First-principles data

PBEsol run on orthorhombic BiInO4 [Cmmm] (remark: without LO-TO splitting) finished: top zone-centre optical mode = 653 cm-1